First-principles data

crystal  symmetry  system  functional  result
Ag3SiS4  I-42m  neutral Ag vacancy, Ag-rich  r²SCAN+rVV10  formation energy 1.16 eV
Y3Ni4Ga4  Immm  -  DFT-r2SCAN  shear modulus 38 GPa; Young's modulus 101 GPa
Ag16Sn7WSe16S8  Pm  -  r²SCAN+rVV10  density 5.71 g/cm³; energy above competing phases 86 meV/atom; cohesive energy 3.39 eV/atom
α-NaAlO2  -  (10-14)-oriented surface  DFT-r2SCAN  surface energy 0.86 J/m2
Hf8C3N4  C2/m  -  DFT-r2SCAN  shear modulus 174 GPa; Young's modulus 422 GPa
LiAg16Cu7P8S32  I-4  -  DFT-r2SCAN  shear modulus 14 GPa; Young's modulus 39 GPa
cubic PbZrO3  Pm-3m  (100) surface  DFT-r2SCAN  ionization potential 5.48 eV
Sm2GeO2(BO3)2  C2/c  -  DFT-r2SCAN  formation energy -2.87 eV/atom
Fe2Mo3O12  Pbcn  -  r²SCAN+U  density 3.49 g/cm³; energy above competing phases -12 meV/atom
Sn7MoO16  P-1  -  r²SCANh  magnetic moment 0.00 μB/atom
Mg6TiO8  Fm-3m  -  G0W0@r²SCAN, before the exciton  calculated band gap by G0W0, before the exciton 6.70 eV
InNbO3  Fd-3m  -  DFT-HSE06  formation energy -2.13 eV/atom
Gd2Zn17  R-3m  (0001)-oriented surface  DFT-r2SCAN  surface energy 1.19 J/m2
Hf3Ru3SiP2  P-62m  -  DFT-r2SCAN  calculated band gap 0.00 eV
Cu3TaSe2S2  Cmm2  -  HSE06+D3  calculated band gap 2.57 eV
La2Al7  C2/m  (31-2)-oriented surface  DFT-r2SCAN  work function 3.79 eV